Computed values

free-standing (001) slab of polar orthorhombic (Pca21) HfO2 with 6 cation layers, polar axis c, 1×2 cell, with 2 × (OH⁻ added on the positive face and H⁺ added on the negative face), doped with 1 La for Hf and 1 interstitial H per 52 Å² cell, dopants in the outermost cation layer at the polarization's positive face / r2SCAN+rVV10 (remark: not checked against measurements; includes a lasting rearrangement of the host) / mean effective coordination number of La: 5.2 / mean bond length of La: 2.418 Å / mean Bader charge of La: 2.17 e / shortest distance from La to H: 3.24 Å / mean change in the bond vectors far from the dopants: 0.01 Å
dissociative electron attachment to gas-phase MgCl(SH) producing MgCl⁻ and SH / B2GP-PLYP-D3(BJ)//ωB97X-D3(BJ) (remark: not checked against measurements) / thermochemical threshold energy at 0 K: 1.98 eV
perovskite-type SrTiO3 in which tin replaces 4 of the titanium atoms in 8 formula units, single-domain crystal at 0 K modeled by one zero-stress SQS, strain held fixed, space group P1, pseudocubic lattice constants a ≤ b ≤ c / LDA (remark: the same calculation in r2SCAN+rVV10 missed its lab check; the cell is polar, so this may be a frozen ferroelectric's response; omits the quantum motion that keeps real SrTiO3 non-polar) / lowest principal static permittivity: 38.7 / middle principal static permittivity: 49.7 / highest principal static permittivity: 113
the gas-phase reaction MoCl5 + Si(OH)(CH3)(OSiH3)2 → Mo(OSi(CH3)(OSiH3)2)Cl4 + HCl, second reactant: a molecular model of a silanol beside a methyl; surface modeled: a low-k organosilicate / PBE0-D3(BJ)//ωB97X-D3(BJ) (remark: not checked against measurements) / activation enthalpy at 298 K (from separated reactants, doublet path): -16.3 kJ/mol
gaseous GaMe3(AsH3) / PBE0-D3(BJ) / dipole moment: 2.28 D / HOMO energy: -7.09 eV / theoretical HOMO-LUMO gap: 6.46 eV / zero-point energy: 342.5 kJ/mol / standard entropy at 298 K: 451 J/(mol K) / harmonic wavenumber of the strongest infrared band: 737 cm-1
CH2CO on Si-terminated CoSi2(111) / RPBE//rev-vdW-DF2 (remark: the same calculation in rev-vdW-DF2 missed its lab check on binding energies) / harmonic free energy of adsorption at 10 Pa (200 °C): 0.49 eV / harmonic free energy of adsorption at 10 Pa (300 °C): 0.77 eV / harmonic free energy of adsorption at 10 Pa (400 °C): 1.05 eV
ZnGaInO4 (P2/m), N interstitial, cation-ordered structure, total magnetic moment 0 μB for q = +3 and 1 μB for q = +2 / HISS (remark: an unsure charge correction) / mass-weighted displacement ΔQ between the charge states (+3/+2): 3.51 amu^½ Å / largest displacement of an atom between the charge states (+3/+2): 0.16 Å
a 6-atom Cu cluster on Si(100)-(2×1), with one OH and one H on each dimer, and every OH on the same side of the row, lowest form found, unreacted with the surface / PBEsol (remark: the same calculation in r2SCAN+rVV10 missed its lab check; an atom lies within the surface; includes the cost of raising sunken adatoms to the surface; rests on an intact structure that is metastable against reacting with the surface; the flat form isn't level) / binding energy per atom against isolated adatoms (positive if bound): 0.42 eV / energy to detach one atom as an isolated adatom: 0.66 eV
gas-phase dissociative electron attachment e⁻ + BCl2(NMe2) → BCl2⁻ + NMe2 / B2GP-PLYP-D3(BJ)//ωB97X-D3(BJ) (remark: not checked against measurements) / thermochemical threshold energy at 0 K: 4.12 eV
half-Heusler SnCuMg / r²SCAN (remark: not checked against measurements) / ballistic conductance per area (across the (001) plane): 0.704 ×10¹⁵ S/m² / ballistic conductance per area (across the (110) plane): 0.686 ×10¹⁵ S/m² / ballistic conductance per area (across the (111) plane): 0.713 ×10¹⁵ S/m² / ballistic conductance per area (mean over all planes): 0.701 ×10¹⁵ S/m²
cadmoselite (CdSe), As at the Se position / r2SCAN+rVV10 (remark: this charge state isn't settled) / distance from the As atom to its nearest neighbour, Se (charge +3): 2.46 Å / displacement of the As atom from the lattice site (charge +3): 2.28 Å
OH adsorbed on Rh(111) with an O precoverage of 9.9 nm⁻², surface cell area 1.01 nm² / RPBE//rev-vdW-DF2 (remark: the same calculation in rev-vdW-DF2 missed its lab check on clean surfaces; the layer rearranges into a higher form than its reference, and a lower one may exist; the search may have missed a lower arrangement of the layer) / formation energy (against H2O(g) and H2(g)): 1.42 eV / change in adsorption energy from the clean surface (positive if weaker): 0.88 eV
gas-phase DEA reaction H2NO + e⁻ → HNO + H⁻ / ωB97M-V//ωB97X-D3(BJ) (remark: not checked against measurements) / thermochemical threshold energy at 0 K: 2.02 eV
substitutional chlorine impurity (Cl_O) in an amorphous oxide of In and Ga in the atomic ratio 2:1, at an O position whose bonds measured 1.87 and 1.89 Å to Ga and 2.41 and 2.47 Å to In before the defect was created / HISS (remark: a learned potential made the glass; not checked against measurements; one site in one model) / reaction energy of filling the O vacancy (negative if favourable) (from ½Cl2, charge 0 when empty and +1 when filled, Fermi level at the conduction band minimum): -2.01 eV / reaction energy of filling the O vacancy (negative if favourable) (from ½Cl2, charge +2 when empty and +1 when filled, Fermi level at the conduction band minimum): -2.16 eV
amorphous HfO2 with 6.7 OH per nm², tetrakis(tert-butoxo)hafnium adsorbed on a full inhibitor layer of trimethoxy(propyl)silane (bound by Si(nPr)(OMe)3 + H* → SiC5H13O2* + CH4O; 2.5 per nm²), less one molecule per cell,, 1.19 nm² cell / transition-state theory on ωB97M-V//r2SCAN+rVV10 (remark: not checked against measurements; crowded by its periodic images; one patch of a glass that a learned potential made; with estimated vibrations) / Arrhenius activation energy of molecular desorption (250 °C): 1.17 eV / log10 of the rate constant of molecular desorption in s⁻¹ (150 °C): 6.8 / log10 of the rate constant of molecular desorption in s⁻¹ (250 °C): 9.5 / log10 of the rate constant of molecular desorption in s⁻¹ (350 °C): 11.3
amorphous In-Ga oxide (In:Ga = 3:1), O atom (bonded to 3 In and 1 Ga; 2.60 Å from the defect) at interstitial H (charge +1; as a hydroxyl; nearest metals Ga at 2.4 Å, In at 2.5 Å, Ga at 2.5 Å, In at 2.6 Å and In at 3.3 Å) / r²SCAN (remark: not checked against measurements; a learned potential made the glass; without the cell's charged background, about 0.2 eV higher per unit of positive charge; with the core hole its sign may differ) / initial-state O 1s binding-energy shift (relative to its element's mean in the defect-free film): 0.42 eV / initial-state O 1s binding-energy shift (relative to the same atom without the defect): 0.17 eV
wurtzite AlN with 25% Mg and 12.5% Ta on the cation sublattice, (0001) film, +2% biaxial strain, one Al30Mg12Ta6N48 SQS / PBEsol (remark: not checked against measurements) / static permittivity perpendicular to c (at fixed strain): 9.80 / static permittivity along c (at fixed strain): 13.52
rhombohedral AlF3, Cl interstitial / DD-RSH-CAM (remark: a lower state may be missing; the host's gap may be too wide; this method missed its lab check) / transition level above valence band (+1/0): 5.70 eV / transition level below conduction band (+1/0): 9.81 eV
rutile TiO2 (P4_2/mnm), Ag interstitial / r²SCAN (remark: the spin is unsure; a lower state may be missing) / unpaired electrons (charge +3): 0.0
Sr3Al2Sn2 (Immm), r2SCAN structure, axes a < b < c / r²SCAN / ballistic conductance per area (across the (001) plane): 0.0542 ×10¹⁵ S/m² / ballistic conductance per area (across the (100) plane): 0.213 ×10¹⁵ S/m² / ballistic conductance per area (across the (010) plane): 0.178 ×10¹⁵ S/m² / ballistic conductance per area (across the (110) plane): 0.205 ×10¹⁵ S/m² / ballistic conductance per area (across the (101) plane): 0.208 ×10¹⁵ S/m² / ballistic conductance per area (across the (011) plane): 0.174 ×10¹⁵ S/m²
GaN (P63mc), slip by 1/3[1-100] on (0001), in the glide set, with 10×10²⁰ free electrons per cm³ / PBEsol on r2SCAN geometries (remark: not checked against measurements) / unstable stacking fault energy (relaxed only along the normal): 1805 mJ/m² / fault energy after the whole slip (relaxed only along the normal): 27.2 mJ/m²
the aqueous cleavage of the Si-O bond of SiF3-OSi(CH3)3 (a cluster model of a silylated oxide or low-k film) by F⁻, 3 further explicit waters, etchant at 1 mol/L, associative path / ωB97M-V/SMD//B3LYP-D4 (remark: this method missed its lab check) / Gibbs energy barrier at 25 °C (largest rise from the reactants or any minimum reached first): 47.4 kJ/mol / log10 of the Eyring rate per bond in s⁻¹ (25 °C, 1 mol/L of etchant): 4.5
β-Si3N4(0001) surface with 6.0 NH2/nm² and 6.0 NH/nm², reaction N-H* + SiMe3Cl → N-SiMe2Cl* + CH4 (first ligand exchange), 1.50 nm² surface cell / HSE06-D3(BJ)//r2SCAN+rVV10 (remark: not checked against measurements) / adsorption energy before reaction (negative if bound): -0.51 eV / reaction energy (from the separated reactants to the separated products): -1.19 eV / reaction energy (from the separated reactants to the adsorbed products, before desorption): -1.36 eV / desorption energy of the gaseous product: 0.17 eV
gaseous In(CH2Ph)Cl2, name: (benzyl)dichloroindium / binary-encounter-Bethe (BEB) theory on Hartree-Fock orbitals with an ωB97M-V threshold (remark: not checked against measurements) / total electron-impact ionization cross section at 70 eV: 24.1 Å² / total electron-impact ionization cross section at 100 eV: 23.5 Å² / total electron-impact ionization cross section at 200 eV: 18.7 Å² / total electron-impact ionization cross section at 500 eV: 11.1 Å² / total electron-impact ionization cross section at 1000 eV: 6.77 Å²